MACE-MPA-0 (machine-learned potential) predicts that CoTa4Si in I422 has a frequency of the lowest Γ-point optical mode (negative values denote imaginary frequencies) of 80.87 cm^-1. r²SCAN gives KAgZnSeS in P-1 (remark: without LO-TO splitting) a highest phonon wavenumber at q = 0 (without LO–TO splitting) of 320 cm^-1. evGW@r²SCAN predicts that W4SeTe7 in Cm has a computed bandgap energy of 1.34 eV. r²SCAN gives Au2MgCaSi in I-4m2 a formation energy from the elements of -0.56 eV/atom. r²SCAN-L predicts that ordered Cd0.75Hg0.25SbAs in R3m (under biaxial strain of +1.5% in the (0001) plane) has a density of states N(E) averaged over approximately E_F ± 0.4 eV of 0.344 states/eV per atom and a direction-averaged in-plane stress σ_ip (positive for tension) of 0.913 GPa. HSE06 predicts that HgP2 in Pna21 has a computed bandgap energy of 1.94 eV. PBEsol predicts that Ca6ZrS8 in Fm-3m has a reciprocal of the direction-averaged inverse hole effective mass of 0.612 m_e, a G_H of 36.39 GPa, an aggregate Young's modulus Y (VRH) of 89.34 GPa, a single-crystal elastic constant C11 of 119.0 GPa and a single-crystal elastic constant C12 of 22.44 GPa. LDA predicts that Ru2HfP2 in I4/mmm has an atomic volume of 14.0 Å³ per atom.